First-principles data

* amorphous gallium zinc oxide with an atomic Ga:Zn ratio of 1:1, Ga atom (neighbours O at 1.78, 1.83, 1.84 and 1.87 Å; nearest metal Ga at 3.00 Å; 4.94 Å from the defect) at an O vacancy holding one H (charge 0; as H on metal; the missing O was bonded to 2 Ga and 2 Zn; nearest metals Zn at 1.9 Å, Ga at 2.1 Å, Ga at 2.1 Å, Zn at 2.3 Å and Zn at 3.2 Å): LAK on r2SCAN geometries (remark: not checked against measurements; a learned potential made the glass; the isotropic part lacks core polarization; this form is never the stable one in HSE06) isotropic ⁶⁹Ga hyperfine interaction A_iso -37.5 MHz, smallest-magnitude ⁶⁹Ga A-tensor principal value -36.3 MHz, ⁶⁹Ga HFC tensor principal value of intermediate magnitude -37.3 MHz, ⁶⁹Ga hyperfine principal value (largest in magnitude) -38.9 MHz
* single Cu adatom on a coherently strained Rh bilayer on a substrate of Ir(111): DFT (PBEsol) (remark: the added element's arrangement is assumed) closest Rh separation at the diffusion saddle point (lowest-barrier hop) 2.39 Å, perpendicular height at the transition state for the most favourable hop, referenced to the clean surface's highest atom 1.89 Å, q_Bader(TS), lowest-barrier hop 0.17 e, Hirshfeld spin moment (absolute value) of the diffusing adatom at the top of the lowest hopping barrier 0.00 μB
* EtI adsorbed on TiN(111), with a full layer of NH in the places of the next N, non-dissociative adsorption, θ = 1.08 nm⁻²: r2SCAN+rVV10 (remark: an idealized termination) surface preparation energy (distortion to the adsorption geometry) 0.03 eV, adsorbate preparation energy 0.00 eV, interaction energy of the deformed adsorbate and surface -0.47 eV, adsorption energy contribution from nonlocal vdW correlation -0.29 eV
* pristine copper (111) substrate, Cl atom (in Cl3Si; bonded to Si; one of 2 alike) of reacted SiCl4 (split into Cl3Si (on Cu) and Cl (on Cu)), surface coverage 1.14 nm⁻²: PBEsol ΔSCF on r2SCAN+rVV10 geometries (remark: its lab check passed, but had no case like this; other products may be lower) Cl 2p3/2 XPS peak position on a Fermi-referenced binding-energy scale calibrated with one measured line 198.96 eV
* HfSi (Pnma), Hf vacancy: DFT (PBEsol) (remark: the same calculation in r2SCAN missed its lab check on diffusion in compounds) b-axis migration barrier 3.40 eV, Qb (formation plus migration), stoichiometric composition at 300 °C 5.75 eV
* reaction Ru(Me-amd)2* → Ru(Me-amd)* + Me-amd* on Ru(10-11), Me-amd: N,N'-dimethylacetamidinate: RPBE//rev-vdW-DF2 (remark: this method puts whole depositions too far uphill) ΔEr (each adsorbed species calculated separately) -0.09 eV
* single N-for-O substitution in an amorphous oxide with cation composition In:Ga:Zn = 2:1:1, where the host O had bonds of 1.84 Å to Ga, 1.86 Å to Zn and 2.14 Å to In: hybrid DFT (HSE06) (remark: a learned potential made the glass; not checked against measurements, and a related check on crystals missed; a single hole may be bound too weakly; one site in one model) (0/−1) acceptor level below the conduction band 0.92 eV, (0/−1) acceptor level above the valence band 1.47 eV
* 4H-SiC (P63mc), Ge on C's site, 4H polytype, hexagonal (h) C site, charge +2, 2 unpaired electrons: DFT (r2SCAN) (remark: rough, as its electronic state depends on the k-points) distance between Ge and its nearest Si neighbour 2.19 Å, interatomic distance r_Ge–Si (2nd nearest Si) 2.23 Å, distance from Ge to each of its 3rd to 4th closest Si neighbors 2.24 Å
* low-density a-InGaZnO₄ (ρ = 5.24 g/cm³), O atom (bonded to 2 Ga and 1 Zn; 2.80 Å from the defect) at an O vacancy holding one H (charge +1; as H on metal; the missing O was bonded to 2 In and 1 Ga; nearest metals Ga at 1.8 Å, In at 2.3 Å, In at 2.4 Å, Ga at 3.3 Å and In at 3.4 Å): LAK on r2SCAN geometries (remark: such values missed their lab check; a learned potential made the glass) ¹⁷O quadrupolar coupling constant C_Q 4.98 MHz
* clean TiN(100) versus NH₂/NH-terminated amorphous Si₃N₄ (4.3 and 4.3 nm⁻², respectively), initial uptake of (1-ethyl-1,4-cyclohexadiene)(ethylbenzene)ruthenium after the inhibitor bis(dimethylamino)dimethylsilane (100 Pa; a layer with a one-molecule gap in each cell wherever it stays), precursor partial pressure 10 Pa: transition-state theory on rev-vdW-DF2//r2SCAN+rVV10 (no better than guessing on published processes) (remark: this method missed its lab check on sticking probabilities; first steps on ideal surfaces, not a film's selectivity; one patch of a glass that a learned potential made; the limits are for a further step that takes 1 s or no time; the slab has a lower form; this approach missed its lab check on selectivity; uptake on Si3N4 is rough; uptake on TiN(100) is rough) lower-bound log₁₀ uptake-rate ratio, TiN(100)/Si₃N₄, at 150 °C 5.5, lower-bound log₁₀ uptake-rate ratio, TiN(100)/Si₃N₄, at 250 °C 4.7, lower-bound log₁₀ uptake-rate ratio, TiN(100)/Si₃N₄, at 350 °C 4.2, upper limit of log10 of the uptake rate on TiN(100) over that on Si₃N₄ at 150 °C 11.6, upper limit of log10 of the uptake rate on TiN(100) over that on Si₃N₄ at 250 °C 8.9, upper limit of log10 of the uptake rate on TiN(100) over that on Si₃N₄ at 350 °C 7.2
* gas-phase dissociative ionization e⁻ + SiMe(SiH3) → SiMe⁺ + SiH3 + 2 e⁻: B2GP-PLYP-D3(BJ)//ωB97X-D3(BJ) (remark: not checked against measurements) 0 K thermochemical threshold energy 9.48 eV
* dissociation of gaseous SOF⁺ into SF and O⁺: ωB97M-V//ωB97X-D3(BJ) (remark: not checked against measurements; unsure, as CCSD(T) disagrees) ΔE of dissociation at 0 K 9.41 eV
* CH3CCH adsorbed on Si-terminated TaSi2(10-12): detailed balance with unit sticking on r2SCAN+rVV10//rev-vdW-DF2 (remark: the same calculation in rev-vdW-DF2 missed its lab check on binding energies) log10(k_des/s⁻¹) at 200 °C -10.3, log10(k_des/s⁻¹) at 300 °C -5.4, log10(k_des/s⁻¹) at 400 °C -2.0
* gas-phase reaction Zn(OAc)2 → Zn(OAc) + OAc: ωB97M(2)//PBE0-D3(BJ) (remark: not checked against measurements) enthalpy of bond dissociation at 298 K 438.4 kJ mol⁻¹
* amorphous SiO2 with 4.1 OH per nm², F atom (bonded to O of the surface) of reacted F2 (split into F (on Si) and FHO (with OH from the slab, with no bond to the surface)), coverage 0.69 per nm²: HSE06 ΔSCF on r2SCAN+rVV10 geometries (remark: its lab check passed, but had no case like this; one small patch, and a learned potential made the glass; the surface is metastable, as it has a lower form; other products may be lower; less sure, as electrons probably drifted into a level that the hole pulls down) F 1s core-level binding energy (CLBE, from the surface's pre-adsorption vacuum level, aligned to one measured peak) 693.19 eV
* NbSi₂(101̄2) slab with one Zn atom substituted at the Nb site 0.7 Å below its Si-terminated surface: rev-vdW-DF2 height h of Zn above the top atoms of the bare surface -0.46 Å, shift of Zn from its lattice site 0.34 Å, distance from the zinc atom to its nearest silicon neighbor 2.62 Å, distance from the zinc atom to its nearest niobium neighbor 3.10 Å, Bader charge on Zn 0.24 e, maximum atomic displacement d_max in the host 0.90 Å
* Rb₂Au₃ (#71), r2SCAN-relaxed structure, a < b < c: DFT (PBEsol) G/A (ballistic) across (001) 0.109 ×10¹⁵ S/m², G/A (ballistic) across (100) 0.265 ×10¹⁵ S/m², G/A (ballistic) across (010) 0.274 ×10¹⁵ S/m², G/A (ballistic) across (110) 0.312 ×10¹⁵ S/m², G/A (ballistic) across (101) 0.255 ×10¹⁵ S/m², G/A (ballistic) across (011) 0.258 ×10¹⁵ S/m²
* F-covered amorphous HfO₂ (6.7 F atoms/nm²), reaction Hf* + 4 F* + 2 HNMe2(g) → Hf vacancy + HfF2(NMe2)2(g) + 2 HF(g) at a top Hf atom (originally bonded to 5 F and 1 O), 1.19 nm² supercell: r2SCAN+rVV10 (remark: this method missed its lab check on which materials etch; one patch of a glass that a learned potential made; the surface is metastable, as it has a lower form) total reaction energy per atom removed 6.57 eV
* gaseous HfBr(NMe2), name: bromo(dimethylamido)hafnium: ωB97M-V without VV10//ωB97X-D3(BJ) (remark: not checked against measurements; the spin-orbit correction may lower a closed shell slightly too much) static isotropic electronic polarizability α_iso 18.5 Å^3
* amorphous gallium zinc oxide with an atomic Ga:Zn ratio of 1:2, O atom (bonded to 2 Ga and 2 Zn; 3.37 Å from the defect) at interstitial H (charge -1; as a hydroxyl; nearest metals Ga at 2.4 Å, Zn at 2.5 Å, Zn at 2.5 Å, Zn at 2.6 Å and Zn at 3.0 Å): LAK on r2SCAN geometries (remark: such values missed their lab check; a learned potential made the glass; it may ionize in a larger cell; metals trap two of the electrons, and in HSE06 such forms are almost never as stable as charge +1) ¹⁷O quadrupolar coupling constant C_Q -2.79 MHz
* Si(100)-(2×1), with one Cl on each dimer atom, reaction SiH3Me → SiH2Me* + H* (opening one of the surface's Si-Si bonds; SiH3Me = methylsilane), 1.18 nm² cell: HSE06-D3(BJ)//r2SCAN+rVV10 (remark: r2SCAN+rVV10 missed its lab check on barriers; a higher saddle may lie on the way) activation energy from the adsorbed state 2.10 eV, ΔETS (vs. separated reactants) 1.87 eV
* amorphous Si₃N₄ bearing 4.3 NH₂ groups and 4.3 NH groups per square nanometer, O atom (in CH3O3S; bonded to S, and to Si of the surface) of reacted MeSO3H (split into CH3O3S (on Si) and H (on N)), surface coverage 0.86 nm⁻²: r2SCAN ΔSCF on r2SCAN+rVV10 geometries (remark: its lab check passed, but had no case like this; one small patch, and a learned potential made the glass; the surface is metastable, as it has a lower form; other products may be lower) O 1s core-level binding energy (CLBE, from the surface's pre-adsorption vacuum level, aligned to one measured peak) 537.39 eV
* the gas-phase reaction RuBr3 + H2 → RuHBr2 + HBr: ωB97M-V//PBE0-D3(BJ) (remark: not checked against measurements) enthalpy of reaction at 298 K 24.3 kJ mol⁻¹, G(products) − G(reactants) at 298 K and 1 bar 17 kJ mol⁻¹, G(products) − G(reactants) at 500 K and 1 bar 11 kJ mol⁻¹, G(products) − G(reactants) at 700 K and 1 bar 6 kJ mol⁻¹
* amorphous Al₂O₃ surface with an OH density of 7.2 nm⁻², reaction O-H* + Mo(NtBu)2(NMe2)2 → O-Mo(NtBu)2(NMe2)* + HNMe2 (Mo(NtBu)2(NMe2)2 = bis(tert-butylimido)bis(dimethylamido)molybdenum) at a full inhibitor layer of acetylacetone (enol) (bound by Hacac + OH* → C5H7O2* + H2O; 3.6 per nm²), surface cell area 1.11 nm²: rev-vdW-DF2//r2SCAN+rVV10 (remark: not checked against measurements; a surface atom is drawn up, over an unknown barrier; an unconfirmed saddle; crowded by its periodic images; one patch of a glass that a learned potential made; the slab has a lower form) activation energy from the adsorbed state 1.68 eV
* the reaction P2* → 2 P* on Al-terminated θ-CuAl2(001): rev-vdW-DF2 (remark: not checked against measurements; the surface itself rearranges) ΔEr (each adsorbed species calculated separately) -1.22 eV
* a single Rh adatom at a B step (with a triangular microfacet), with W in every second site of its edge, of Rh(111): transition-state theory on PBEsol (remark: the same calculation in r2SCAN+rVV10 missed its lab check on barriers; the added element's arrangement is assumed; the prefactor is assumed, and may be tenfold off) exchange rate per path for step descent at 25 °C 6000 s⁻¹, exchange rate per path for step descent at 100 °C 320000 s⁻¹, exchange rate per path for step descent at 250 °C 3e+07 s⁻¹, exchange rate per path for step descent at 400 °C 3.8e+08 s⁻¹
* initially bare wurtzite ZnO(10-10), after replacing 0.7 O per nm² by 2 F each, removal of one surface atom as ZnF2(g), 1.34 nm² cell: r2SCAN+rVV10 (remark: not checked against measurements; an upper bound) removal energy at the easiest site found, with any ligands taken from the surface 4.42 eV
* amorphous indium zinc oxide with an atomic In:Zn ratio of 5:1, O atom (bonded to 4 In; 3.84 Å from the defect) at an O vacancy holding one H (charge +1; as H on metal; the missing O was bonded to 4 In; nearest metals In at 2.2 Å, In at 2.3 Å, In at 2.5 Å, In at 2.7 Å and Zn at 2.9 Å): HSE06 on r2SCAN geometries (remark: such values missed their lab check; a learned potential made the glass) ¹⁷O quadrupolar coupling constant C_Q 2.42 MHz
* wurtzite-type AlN with gadolinium substituted on 8.33% of the cation sites, zero external stress, random alloy modelled by one Al₄₄Gd₄N₄₈ SQS: DFT (PBEsol) open-circuit LA velocity along c, vL^D 9.28 km/s
* ScBr* → Sc* + Br* step on the mixed Al–Sc-terminated Al₃Sc(111) slab: rev-vdW-DF2 (remark: this method missed its lab check) energy barrier for the surface reaction from the adsorbed initial state 1.00 eV
* the reaction CCHCHCHO* + O* → CCHCHCO* + OH* on W(110): harmonic transition-state theory on rev-vdW-DF2 (remark: this method missed its lab check on barriers) log₁₀(k1/s⁻¹), forward step, per site with θ = 1 for each adsorbed reactant, T = 200 °C -2.6, log₁₀(k1/s⁻¹), forward step, per site with θ = 1 for each adsorbed reactant, T = 300 °C 0.1, log₁₀(k1/s⁻¹), forward step, per site with θ = 1 for each adsorbed reactant, T = 400 °C 2.1, base-10 logarithm of the per-site reverse rate constant in s⁻¹ at 300 °C and unit coverages 5.5
* one Zn atom on free-standing monolayer 1H-WS2 with two neighbouring S vacancies in the upper face: HSE06+rVV10 on r2SCAN+rVV10 geometries (remark: not checked against measurements; assumes that the spin changes freely) crossing barrier from the upper face to the lower face, with the landed adatom as initial state 4.11 eV, through-sheet diffusion barrier from below, starting at the landing site 3.48 eV